{"compound": "TlMoH₂Cl₈", "space_group": "P1̄", "method": "r2SCAN+U+rVV10", "formation energy per atom [eV atom⁻¹]": -0.85}
{"compound": "CsFeBr₄ (cesium iron bromide)", "space_group": "Pnma", "method": "DFT-HSE06", "maximum magnitude of the atomic-sphere moment μ(Fe) [μB]": 3.92, "maximum magnitude of the atomic-sphere moment μ(Br) [μB]": 0.13}
{"compound": "CaCo₂(PO₄)₂", "space_group": "P1̄", "method": "r2SCAN+U", "minimum P–O interatomic distance [angstrom]": 1.51, "minimum Co–O interatomic distance [angstrom]": 1.94, "minimum Ca–O interatomic distance [angstrom]": 2.33}
{"compound": "Li2CdSiS4", "space_group": "Pmn21", "method": "DFT-r2SCAN", "C11 [GPa]": 84.7, "C12 [GPa]": 33.0, "C13 [GPa]": 28.3, "C22 [GPa]": 61.4, "C23 [GPa]": 26.0, "C33 [GPa]": 81.3}
{"compound": "Sr₃ScNb₂O₉ (strontium scandium niobium oxide)", "space_group": "P3̄m1", "method": "DFT-r2SCAN", "shear elastic modulus [GPa]": 94.5, "elastic modulus (E) [GPa]": 240, "Poisson's ratio": 0.27, "crystal density [g/cm3]": 5.34, "bulk modulus of elasticity [GPa]": 173, "Ranganathan–Ostoja-Starzewski anisotropy index": 0.23}
{"compound": "LuOs₂Al₁₀ intermetallic", "space_group": "Cmcm", "method": "DFT-r2SCAN", "Lu-5d N(EF) per eV per Lu atom": 0.45, "Lu-4f N(EF) per eV per Lu atom": 0.002, "Os-5d N(EF) per eV per Os atom": 0.27, "Al-3p N(EF) per eV per Al atom": 0.17}
{"compound": "ZrMn₆GaGe₅ (zirconium manganese gallium germanide)", "space_group": "P6̄m2", "method": "DFT-r2SCAN", "C11 [GPa]": 286, "C12 [GPa]": 73.3, "C13 [GPa]": 61.2, "C33 [GPa]": 280, "C44 [GPa]": 89.5}
{"compound": "CaRe₃(OH)₃S₄·3H₂O", "space_group": "P3̄", "method": "r2SCAN+rVV10", "electric field gradient Vzz at Ca [×10²¹ V/m²]": -0.27, "electric field gradient asymmetry η at the calcium nucleus": 0.00, "magnitude of e²qQ/h at the Ca site [MHz]": 0.264, "highest zero-field quadrupole resonance frequency of the Ca nuclei [MHz]": 0.057, "electric field gradient Vzz at Re [×10²¹ V/m²]": -11.5, "electric field gradient asymmetry η at the rhenium nucleus": 0.20}
{"compound": "Zr₃Cu₄Ge₂ (zirconium copper germanide)", "space_group": "P6̄2m", "method": "DFT-r2SCAN", "Ge 4p PDOS per atom integrated over occupied states": 3.3, "occupied Ge 4p band centre relative to EF [eV]": -3.35}
{"compound": "C₁₀H₁₀Cl₄CuN₂S", "space_group": "P1̄", "method": "r2SCAN+rVV10", "minimum N–H interatomic distance [angstrom]": 1.02, "minimum H–C interatomic distance [angstrom]": 1.08, "closest C–C contact distance [angstrom]": 1.37, "minimum C–S interatomic distance [angstrom]": 1.75, "minimum Cu–Cl interatomic distance [angstrom]": 2.23}
{"compound": "UReB4", "space_group": "Pbam", "method": "DFT-r2SCAN", "shear elastic modulus [GPa]": 216, "elastic modulus (E) [GPa]": 504, "Poisson's ratio": 0.17, "crystal density [g/cm3]": 12.5, "bulk modulus of elasticity [GPa]": 252, "Ranganathan–Ostoja-Starzewski anisotropy index": 0.10}
{"compound": "Pt₂ZnGa₄ intermetallic", "space_group": "R3̄m", "method": "DFT-r2SCAN", "σ_abs/V for a small spherical nanoparticle in water at λ = 400–700 nm [μm²/μm³]": 21, "σ_abs/V for a small spherical nanoparticle in water at λ = 700–1350 nm [μm²/μm³]": 3.6}
{"compound": "Zr2Ni2Ga", "space_group": "P4/mbm", "method": "DFT-r2SCAN", "mean Bader effective charge QB of Zr [e]": 1.51, "mean Bader effective charge QB of Ni [e]": -1.22, "mean Bader effective charge QB of Ga [e]": -0.58}
{"compound": "Li₂SrPbBr₆ (lithium strontium lead bromide)", "space_group": "R3", "method": "r2SCAN+rVV10", "energy above hull (E_hull) [meV atom⁻¹]": 39, "energy of cohesion [eV atom⁻¹]": 3.42, "crystal density [g/cm3]": 4.54, "energy of formation including the spin-orbit interaction [eV atom⁻¹]": -1.671}
{"compound": "FrDyTe4", "space_group": "P4/nbm", "method": "r2SCAN+rVV10 shifted to the HSE06 gap", "n⊥c (λ = 589 nm)": 4.44, "c-axis refractive index at 589 nm": 2.63}
{"compound": "Pd₂PtSb (palladium platinum antimonide)", "space_group": "F4̄3m", "method": "DFT-r2SCAN", "N(EF) including spin-orbit coupling [per eV per atom]": 0.51}
{"compound": "CaRu₃B₂ (calcium ruthenium boride)", "space_group": "P6/mmm", "method": "DFT-r2SCAN", "Ru 4d PDOS per atom integrated over occupied states": 7.3, "occupied Ru 4d band centre relative to EF [eV]": -2.50, "B 2p PDOS per atom integrated over occupied states": 2.4, "occupied B 2p band centre relative to EF [eV]": -3.76}
{"compound": "Rb5AuOBr2", "space_group": "Cmcm", "method": "r2SCAN+rVV10", "formation energy per atom [eV atom⁻¹]": -1.26}
{"compound": "SrPdZn₂ intermetallic", "space_group": "Cmcm", "method": "DFT-r2SCAN", "Pd 4d PDOS per atom integrated over occupied states": 9.7, "occupied Pd 4d band centre relative to EF [eV]": -3.29, "Zn 3d PDOS per atom integrated over occupied states": 10, "occupied Zn 3d band centre relative to EF [eV]": -7.35}
{"compound": "Ti₄Nb₂Bi intermetallic", "space_group": "C2", "method": "DFT-r2SCAN", "formation energy per atom [eV atom⁻¹]": -0.05}
{"compound": "NaLiMn(CO₃)(PO₄)", "space_group": "P2₁", "method": "r2SCAN+U shifted to the HSE06 gap", "direct absorption onset at α = 1 μm⁻¹ [eV]": 2.90, "calculated absorption onset relative to the band gap [eV]": 0.18, "direct absorption onset at α = 10 μm⁻¹ [eV]": 3.31, "direct-transition absorption coefficient α(589 nm) [per μm]": 0.00, "ideal PCE at 0.5 μm absorber thickness (direct transitions only) [%]": 5.1}
{"compound": "Na3CeNp2Se6", "space_group": "C2/m", "method": "r2SCAN+rVV10", "energy separation to the next valence band of the same spin [eV]": 0.11, "splitting between the highest spin-up and highest spin-down valence states [eV]": 1.76}
{"compound": "LaBiScO2", "space_group": "Cmcm", "method": "DFT-r2SCAN", "La-5d N(EF) per eV per La atom": 0.077, "La-4f N(EF) per eV per La atom": 0.029, "Bi-6s N(EF) per eV per Bi atom": 0.013, "Bi-6p N(EF) per eV per Bi atom": 0.45, "Sc-3d N(EF) per eV per Sc atom": 0.049, "O-2p N(EF) per eV per O atom": 0.010}
{"compound": "K₃ScOs₂O₉ (potassium scandium osmium oxide)", "space_group": "P3̄m1", "system": "189Os Mössbauer spectroscopy", "method": "DFT-r2SCAN", "Os IS (vs. 189Ir source) [mm/s]": -0.78}